Computed values

vdW-DF gives KYCo₂O₆ [P4/mmm, tetragonal] (remark: doubtful: it includes the strain energy of another functional's geometry) an E_form of -1.76 eV atom⁻¹.
TPSS gives Sc2InGaS6 [P-6m2] an E_form of -1.14 eV atom⁻¹.